{"compound": "a-InGaZnO4", "system": "O atom (neighbours Zn at 1.98 Å (which has 4 O), In at 2.09 Å (5 O), In at 2.16 Å (5 O), In at 2.16 Å (5 O)), quenched sample no. 1, free of defects, convolved with a 1 eV broadening function, energies calibrated on the observed peak of ZnO", "method": "LAK with a full core hole on r2SCAN geometries", "remark": "not checked against measurements; a learned potential made the glass", "peak cross-section of the O K-edge absorption (1st of 5 peaks) [Mb]": 0.94, "peak cross-section of the O K-edge absorption (2nd of 5 peaks) [Mb]": 0.89, "peak cross-section of the O K-edge absorption (3rd of 5 peaks) [Mb]": 0.67, "peak cross-section of the O K-edge absorption (4th of 5 peaks) [Mb]": 0.53, "peak cross-section of the O K-edge absorption (5th of 5 peaks) [Mb]": 0.41}
{"compound": "the gas-phase dissociative electron attachment e⁻ + CFClBr → CClBr⁻ + F", "method": "ωB97M-V//ωB97X-D3(BJ)", "remark": "not checked against measurements", "thermochemical threshold energy at 0 K [eV]": 2.48}
{"compound": "LaIr4B4", "space_group": "P42/n", "system": "r2SCAN structure", "method": "DFT (PBEsol)", "product ρλ of resistivity and mean free path (constant mean free path, along a) [×10⁻¹⁶ Ω m²]": 50.5, "product ρλ of resistivity and mean free path (constant mean free path, along c) [×10⁻¹⁶ Ω m²]": 15.8, "product ρλ of resistivity and mean free path (constant mean free path, from the conductivity's mean over directions) [×10⁻¹⁶ Ω m²]": 29.2}
{"compound": "amorphous In-Ga-Zn-O (In:Ga:Zn = 3:1:2)", "system": "O atom (bonded to 3 In and 1 Zn at 2.01 to 2.33 Å), quenched structure 1, no defects", "method": "DFT (r2SCAN)", "remark": "such values missed their lab check; a learned potential made the glass", "quadrupole coupling C_Q of ¹⁷O [MHz]": 3.89, "field-gradient asymmetry η": 0.74}
{"compound": "α-Al2O3", "space_group": "R-3c", "system": "W on Al's site, charge +3, no free-carrier scattering, 1e20 defects/cm³", "method": "r2SCAN + T-matrix and Boltzmann transport", "remark": "this method missed its lab check on dopants that give free carriers", "mean phonon-defect scattering rate from the mass change alone (2 THz) [ns⁻¹]": 4.2, "mean phonon-defect scattering rate from the mass change alone (3 THz) [ns⁻¹]": 66, "mean phonon-defect scattering rate from the mass change alone (4 THz) [ns⁻¹]": 570, "mean phonon-defect scattering rate from the mass change alone (6 THz) [ns⁻¹]": 87, "mean phonon-defect scattering rate from the mass change alone (8 THz) [ns⁻¹]": 70, "mean phonon-defect scattering rate from the mass change alone (12 THz) [ns⁻¹]": 43}
{"compound": "Ga-substituted hexagonal MoSi2(10-11) (one Mo site, 1.2 Å below the Si-terminated surface)", "system": "Ga does not stay on-site when relaxed", "method": "rev-vdW-DF2", "remark": "this method missed its lab check on pure metals", "substitution energy (Ga taken from gaseous GaH3 minus 3/2 H2, Mo returned to solid Mo) [eV]": 0.02, "segregation energy (from the like site 4.6 Å deep, negative if this site is favored) [eV]": -2.33}
{"compound": "Zn-Hf co-doped wurtzite AlN with 16.7% Zn and 16.7% Hf on the cation sites", "system": "fully relaxed, single Al32Zn8Hf8N48 SQS", "method": "r2SCAN+rVV10", "effective coordination number of N": 3.8, "mean bond length of N [Å]": 1.935}
{"compound": "Si(CH3)(OH)* → CH3* + SiOH* on W(110)", "method": "r2SCAN+rVV10//rev-vdW-DF2", "remark": "the same calculation in rev-vdW-DF2 missed its lab check", "activation barrier from the adsorbed reactant [eV]": 0.53}
{"compound": "bare Cu(111)", "system": "Si atom (bonded to O and 3 C) of intact adsorbed SiMe3(OMe), coverage 1.14 per nm²", "method": "r2SCAN on r2SCAN+rVV10 geometries", "Bader charge of Si (ground state) [e]": 2.89}
{"compound": "AlN(0001) with 75% OH and 25% H2O on the top-layer Al sites", "system": "surface O atom (bonded to H and Al; accepting an H bond from O, donating an H bond to Cl; 0.1 Å below the adsorbate-free surface's top heavy atom) beside reacted HfCl4 (split into Cl3Hf (on O) and Cl (with no bond to the surface)), adsorbate coverage of 1.00 per nm²", "method": "HSE06 ΔSCF on r2SCAN+rVV10 geometries", "remark": "its lab check passed, but had no case like this; the slab has an unscreened polarization field; the surface is metastable, as it has a lower form; the slab's own field lowers the top's lines by roughly 0.55 eV against the substrate's; other products may be lower", "core-level O 1s binding energy (from the vacuum level of the adsorbate-free surface, calibrated to one measured line) [eV]": 535.83}
{"compound": "HfO2", "space_group": "P21/c", "system": "baddeleyite structure, axes a < b < c, β = 100°, in shear on (101) along [010], other stresses relaxed", "method": "DFT (r2SCAN)", "strain normal to the plane (at 16.5% shear strain) [%]": 2.7, "strain normal to the plane (at 17.5% shear strain) [%]": 3.5}
{"compound": "amorphous In-Ga-Zn-O (In:Ga:Zn = 1:3:2)", "system": "O atom (bonded to 1 In, 1 Ga and 2 Zn; 2.74 Å from the defect) at interstitial H (charge -1; as a hydroxyl; nearest metals Ga at 2.4 Å, Ga at 2.4 Å, In at 2.6 Å, In at 2.6 Å and Ga at 3.0 Å)", "method": "HSE06 on r2SCAN geometries", "remark": "such values missed their lab check; a learned potential made the glass; it may ionize in a larger cell; metals trap two of the electrons, and in HSE06 such forms are almost never as stable as charge +1", "quadrupole coupling C_Q of ¹⁷O [MHz]": -3.25}
{"compound": "CrB-type HfAl", "system": "cell edges ordered a < c < b", "method": "RPBE + Boltzmann transport with electron-phonon scattering", "remark": "the same calculation in r2SCAN missed its lab check on Hall coefficients for a constant mean free path; so anisotropic that a polycrystal's value can lie far from the mean", "ordinary weak-field Hall coefficient at 295 K (negative if electron-like) (field along a) [×10⁻¹⁰ m³/C]": 11.1, "ordinary weak-field Hall coefficient at 295 K (negative if electron-like) (field along b) [×10⁻¹⁰ m³/C]": 0.563, "ordinary weak-field Hall coefficient at 295 K (negative if electron-like) (field along c) [×10⁻¹⁰ m³/C]": 1.83, "ordinary weak-field Hall coefficient at 295 K (negative if electron-like) (averaged over directions) [×10⁻¹⁰ m³/C]": 4.50, "phonon-limited Hall mobility at 295 K (from the means over directions) [cm²/(V s)]": 16}
{"compound": "α-cristobalite SiO2(101) with 4.9 single silanols per nm²", "system": "I atom (bonded to Ti; one of 4 alike) of intact adsorbed TiI4, coverage 0.61 per nm²", "method": "PBEsol ΔSCF on r2SCAN+rVV10 geometries", "remark": "its lab check passed, but had no case like this", "core-level I 3d5/2 binding energy (from the vacuum level of the adsorbate-free surface, calibrated to one measured line) [eV]": 625.13}
{"compound": "gas-phase dissociative electron attachment e⁻ + tBu-dad → (CH3)3CNCHCHNC(CH2)(CH3)2 + H⁻", "system": "parent molecule: 1,4-di-tert-butyl-1,4-diazabutadiene", "method": "B2GP-PLYP-D3(BJ)//ωB97X-D3(BJ)", "remark": "not checked against measurements", "thermochemical threshold energy at 0 K [eV]": 3.74}
{"compound": "the gas-phase dissociative ionization e⁻ + RuI(CO) → RuI⁺ + CO + 2 e⁻", "method": "B2GP-PLYP-D3(BJ)//ωB97X-D3(BJ)", "remark": "not checked against measurements; a ground state's spin is unsure", "thermochemical threshold energy at 0 K [eV]": 9.73}